r2SCAN meta-GGA predicts that an O atom (bonded to 2 In and 1 Zn; 3.45 Å from the defect) at an O vacancy holding one H (charge +1; as H on metal; the missing O was bonded to 1 In, 2 Ga and 1 Zn; nearest metals Ga at 1.8 Å, Zn at 2.1 Å, In at 2.3 Å, Ga at 2.3 Å and Ga at 3.4 Å) in glassy InGaZnO4 (remark: such values missed their lab check; a learned potential made the glass) has a quadrupole coupling C_Q of ¹⁷O of 4.79 MHz and a field-gradient asymmetry η of 0.73.

LAK on r²SCAN geometries predicts that an O atom (bonded to 1 In and 3 Zn; 2.96 Å from the defect) at interstitial H (charge -1; as H on metal; nearest metals Zn at 1.7 Å, Zn at 1.8 Å, Ga at 2.2 Å, Zn at 2.9 Å and Zn at 3.1 Å) in amorphous In-Ga-Zn oxide (In:Ga:Zn = 1:1:2) (remark: such values missed their lab check; a learned potential made the glass; usually not the lowest form at this charge; includes a lasting rearrangement of the glass) has a quadrupole coupling C_Q of ¹⁷O of -1.49 MHz.

LAK on r²SCAN geometries predicts that an O atom (bonded to 4 In; 3.07 Å from the defect) at an O vacancy holding two H (charge 0; as two H on metals; the missing O was bonded to 4 In; nearest metals In at 2.1 Å, In at 2.2 Å, In at 2.7 Å, In at 3.0 Å and In at 3.5 Å) in amorphous ternary oxide containing indium and zinc in a mole ratio of 2 to 1 (remark: such values missed their lab check; a learned potential made the glass; the structure isn't a minimum in HSE06) has a quadrupole coupling C_Q of ¹⁷O of -2.20 MHz.

HSE06 on r²SCAN geometries gives an O atom (bonded to 1 In, 1 Ga and 1 Zn; 2.92 Å from the defect) at an O vacancy (charge 0; the missing O was bonded to 2 Ga and 2 Zn; nearest metals Ga at 1.4 Å, Ga at 1.6 Å, Zn at 2.1 Å, Zn at 2.5 Å and Zn at 3.3 Å) in amorphous In-Ga-Zn-O (In:Ga:Zn = 1:3:6) (remark: such values missed their lab check; a learned potential made the glass) a quadrupole coupling C_Q of ¹⁷O of -5.22 MHz.

HSE06 on r²SCAN geometries predicts that an O atom (bonded to 2 In and 1 Zn; 2.69 Å from the defect) at an O vacancy holding one H (charge -1; as H on metal; the missing O was bonded to 1 In, 1 Ga and 1 Zn; nearest metals Ga at 1.8 Å, Zn at 2.1 Å, In at 2.7 Å, In at 3.0 Å and Zn at 3.0 Å) in amorphous In-Ga-Zn-O (In:Ga:Zn = 5:1:6) (remark: such values missed their lab check; a learned potential made the glass; it may ionize in a larger cell; metals trap two of the electrons, and in HSE06 such forms are almost never as stable as charge +1; includes a lasting rearrangement of the glass) has a quadrupole coupling C_Q of ¹⁷O of 5.59 MHz.

HSE06 on r²SCAN geometries gives an O atom (bonded to 2 In and 2 Ga; 3.96 Å from the defect) at an O vacancy (charge 0; the missing O was bonded to 2 Ga and 1 Zn; nearest metals Ga at 1.5 Å, Ga at 1.8 Å, Zn at 2.7 Å, Ga at 3.4 Å and Zn at 3.5 Å) in amorphous In-Ga-Zn-O (In:Ga:Zn = 1:3:2) (remark: such values missed their lab check; a learned potential made the glass) a quadrupole coupling C_Q of ¹⁷O of 2.59 MHz.

LAK on r²SCAN geometries predicts that an O atom (bonded to 3 In; to 4 In without the defect; 3.06 Å from the defect) at an O vacancy holding one H (charge -1; as H on metal; the missing O was bonded to 2 In and 1 Ga; nearest metals In at 2.0 Å, In at 2.0 Å, In at 3.4 Å, In at 3.4 Å and In at 3.5 Å) in amorphous ternary oxide containing indium and gallium in a mole ratio of 3 to 1 (remark: such values missed their lab check; a learned potential made the glass; metals trap two of the electrons, and in HSE06 such forms are almost never as stable as charge +1) has a quadrupole coupling C_Q of ¹⁷O of 4.09 MHz.

r²SCAN with semicore states gives an O atom (bonded to 2 In, 1 Ga and 1 Zn at 1.90 to 2.63 Å) in amorphous In-Ga-Zn-O (In:Ga:Zn = 2:2:1) (quenched sample no. 6, free of defects) (remark: such values missed their lab check; a learned potential made the glass) a quadrupole coupling C_Q of ¹⁷O of 4.16 MHz.

LAK on r²SCAN geometries gives an O atom (bonded to 3 In and 1 Zn; 3.74 Å from the defect) at interstitial H (charge +1; as a hydroxyl; nearest metals In at 2.5 Å, Zn at 2.6 Å, In at 2.8 Å, In at 2.8 Å and Zn at 2.8 Å) in amorphous In-Ga-Zn-O (In:Ga:Zn = 3:1:1) (remark: such values missed their lab check; a learned potential made the glass; includes a lasting rearrangement of the glass) a quadrupole coupling C_Q of ¹⁷O of -2.00 MHz.

LAK on r²SCAN geometries predicts that an O atom (bonded to 2 In and 2 Zn at 1.97 to 2.17 Å) in amorphous In-Ga-Zn-O (In:Ga:Zn = 4:2:3) (quenched sample no. 2, free of defects) (remark: such values missed their lab check; a learned potential made the glass; the sign means little, as η is near 1) has a quadrupole coupling C_Q of ¹⁷O of 1.95 MHz.

LAK on r²SCAN geometries gives an O atom (bonded to 1 In and 3 Zn; 3.49 Å from the defect) at interstitial H (charge -1; as a hydroxyl; nearest metals Zn at 2.3 Å, Zn at 2.4 Å, Zn at 2.5 Å, Zn at 2.7 Å and Zn at 2.9 Å) in amorphous ternary oxide containing indium and zinc in a mole ratio of 1 to 3 (remark: such values missed their lab check; a learned potential made the glass; it may ionize in a larger cell; metals trap two of the electrons, and in HSE06 such forms are almost never as stable as charge +1; includes a lasting rearrangement of the glass) a quadrupole coupling C_Q of ¹⁷O of 2.24 MHz.

LAK on r²SCAN geometries predicts that an O atom (bonded to 4 Zn; 2.98 Å from the defect) at interstitial H (charge -1; as H on metal; nearest metals Zn at 1.7 Å, Zn at 1.9 Å, Zn at 2.3 Å, Zn at 2.6 Å and Zn at 3.1 Å) in amorphous ternary oxide containing indium and zinc in a mole ratio of 1 to 5 (remark: such values missed their lab check; a learned potential made the glass; usually not the lowest form at this charge) has a quadrupole coupling C_Q of ¹⁷O of 2.44 MHz.

r2SCAN meta-GGA gives an O atom (bonded to 2 In and 1 Ga; 3.18 Å from the defect) at an O vacancy holding one H (charge +1; as H on metal; the missing O was bonded to 2 In and 1 Ga; nearest metals In at 2.0 Å, In at 2.1 Å, Ga at 2.8 Å, In at 3.1 Å and Ga at 3.2 Å) in amorphous ternary oxide containing indium and gallium in a mole ratio of 2 to 1 (remark: such values missed their lab check; a learned potential made the glass; includes a lasting rearrangement of the glass) a quadrupole coupling C_Q of ¹⁷O of 3.70 MHz and a field-gradient asymmetry η of 0.36.

HSE06 on r²SCAN geometries gives an O atom (bonded to 3 In and 1 Zn; 3.44 Å from the defect) at interstitial H (charge +1; as a hydroxyl; nearest metals Zn at 2.2 Å, In at 2.6 Å, In at 2.7 Å, In at 2.8 Å and In at 2.9 Å) in amorphous In-Ga-Zn-O (In:Ga:Zn = 10:1:1) (remark: such values missed their lab check; a learned potential made the glass) a quadrupole coupling C_Q of ¹⁷O of 2.52 MHz.

HSE06 on r²SCAN geometries predicts that an O atom (bonded to 1 In, 1 Ga and 2 Zn; 2.69 Å from the defect) at interstitial H (charge -1; as a hydroxyl; nearest metals Zn at 2.4 Å, In at 2.6 Å, In at 2.7 Å, In at 2.7 Å and In at 2.8 Å) in amorphous In-Ga-Zn-O (In:Ga:Zn = 5:1:3) (remark: such values missed their lab check; a learned potential made the glass; it may ionize in a larger cell; metals trap two of the electrons, and in HSE06 such forms are almost never as stable as charge +1) has a quadrupole coupling C_Q of ¹⁷O of 2.23 MHz.

r2SCAN meta-GGA gives an O atom (bonded to 3 Ga; 2.93 Å from the defect) at interstitial H (charge -1; as H on metal; nearest metals Ga at 1.6 Å, Zn at 1.8 Å, Ga at 2.9 Å, Ga at 3.2 Å and Zn at 3.2 Å) in amorphous ternary oxide containing gallium and zinc in a mole ratio of 2 to 1 (remark: such values missed their lab check; a learned potential made the glass; usually not the lowest form at this charge; includes a lasting rearrangement of the glass) a quadrupole coupling C_Q of ¹⁷O of 5.10 MHz and a field-gradient asymmetry η of 0.04.

HSE06 on r²SCAN geometries predicts that an O atom (bonded to 2 In and 2 Zn; 2.79 Å from the defect) at interstitial H (charge +1; as a hydroxyl; nearest metals Zn at 2.3 Å, Zn at 2.5 Å, In at 2.7 Å, Zn at 2.7 Å and In at 2.9 Å) in amorphous ternary oxide containing indium and zinc in a mole ratio of 1 to 1 (remark: such values missed their lab check; a learned potential made the glass; includes a lasting rearrangement of the glass) has a quadrupole coupling C_Q of ¹⁷O of 3.08 MHz.

LAK on r²SCAN geometries gives an O atom (bonded to 3 Ga; 3.96 Å from the defect) at interstitial H (charge +1; as a hydroxyl; nearest metals In at 2.7 Å, Ga at 2.9 Å, In at 2.9 Å, Ga at 3.2 Å and Ga at 3.3 Å) in amorphous In-Ga-Zn oxide (In:Ga:Zn = 1:2:1) (remark: such values missed their lab check; a learned potential made the glass; includes a lasting rearrangement of the glass) a quadrupole coupling C_Q of ¹⁷O of 4.76 MHz.

LAK on r²SCAN geometries gives an O atom (bonded to 1 Ga and 3 Zn; 3.74 Å from the defect) at an O vacancy holding one H (charge -1; as H on metal; the missing O was bonded to 1 In, 1 Ga and 1 Zn; nearest metals Zn at 1.9 Å, In at 2.2 Å, Ga at 2.4 Å, Ga at 3.0 Å and Ga at 3.4 Å) in amorphous In-Ga-Zn-O (In:Ga:Zn = 2:1:1) (remark: such values missed their lab check; a learned potential made the glass; metals trap two of the electrons, and in HSE06 such forms are almost never as stable as charge +1; includes a lasting rearrangement of the glass) a quadrupole coupling C_Q of ¹⁷O of 3.89 MHz.

LAK on r²SCAN geometries predicts that an O atom (bonded to 4 In; 3.88 Å from the defect) (the lower in coupling of 2 such) at interstitial H (charge -1; as a hydroxyl; nearest metals In at 2.6 Å, In at 2.7 Å, In at 2.8 Å, In at 2.9 Å and In at 3.0 Å) in glassy In2O3 (remark: such values missed their lab check; a learned potential made the glass; metals trap two of the electrons, and in HSE06 such forms are almost never as stable as charge +1; includes a lasting rearrangement of the glass) has a quadrupole coupling C_Q of ¹⁷O of -2.91 MHz.

HSE06 on r²SCAN geometries gives an O atom (bonded to 2 In and 2 Ga; 2.48 Å from the defect) at an O vacancy (charge +2; the missing O was bonded to 1 In and 2 Ga; nearest metals Ga at 2.3 Å, Ga at 2.3 Å, Ga at 2.6 Å, Ga at 2.8 Å and In at 3.1 Å) in amorphous ternary oxide containing indium and gallium in a mole ratio of 1 to 1 (remark: such values missed their lab check; a learned potential made the glass) a quadrupole coupling C_Q of ¹⁷O of 4.42 MHz.

r2SCAN meta-GGA predicts that an O atom (bonded to 3 Ga; 3.85 Å from the defect) at an O vacancy (charge +2; the missing O was bonded to 4 Ga; nearest metals Ga at 1.9 Å, Ga at 2.1 Å, Ga at 2.4 Å, Ga at 2.6 Å and Ga at 3.1 Å) in amorphous Ga2O3 (remark: such values missed their lab check; a learned potential made the glass) has a quadrupole coupling C_Q of ¹⁷O of 6.89 MHz and a field-gradient asymmetry η of 0.47.

LAK on r²SCAN geometries gives an O atom (bonded to 2 Ga and 1 Zn; 3.71 Å from the defect) at an O vacancy (charge +2; the missing O was bonded to 2 In, 1 Ga and 1 Zn; nearest metals In at 1.9 Å, Zn at 2.0 Å, Ga at 2.4 Å, In at 2.6 Å and Zn at 3.2 Å) in amorphous In-Ga-Zn oxide (In:Ga:Zn = 1:1:4) (remark: such values missed their lab check; a learned potential made the glass) a quadrupole coupling C_Q of ¹⁷O of 4.44 MHz.